Computed values

* gaseous Sc(cyclo[C(CH2)CHCHCHCH])(MeCp)2: ωB97M-V//ωB97X-D3(BJ) lowest-energy spin multiplicity 2